Simulation summary

| Compound | Case | Method | Remark | Result |
|---|---|---|---|---|
| TiF4 adsorbed on bare NiSi(010), in the setting Pnma, whose b is the shortest axis | coverage 0.89 per nm², intact | vdW-DF2 | partly dissociated, with a bond stretched by over 18%; the thin slab distorts; the surface is metastable, as it has a lower form | length of the shortest adsorbate-to-surface Ti-Si bond 2.56 Å |
| Ti(CH3)/TiSi2(021) adsorption system (C49 phase, Si outermost layer, axes ordered a < c < b) | - | rev-vdW-DF2 | - | d(Ti_ads–Si_surf), shortest 2.55 Å; d_min(Ti_ads-Ti_surf) 2.77 Å; d(C_ads–Si_surf), shortest 2.11 Å; titanium–carbon bond length in the adsorbate 2.22 Å; maximum C-H bond length within the adsorbate 1.12 Å |
| Si-terminated TiSi(210) (lattice constants b < c < a) with adsorbed Ti(CH2) | - | rev-vdW-DF2 | - | d(Ti_ads–Si_surf), shortest 2.53 Å; d_min(Ti_ads-Ti_surf) 2.58 Å; d(C_ads–Si_surf), shortest 2.03 Å; d(C_ads–Ti_surf), shortest 2.34 Å; d(H_ads–Ti_surf), shortest 2.13 Å; titanium–carbon bond length in the adsorbate 2.21 Å |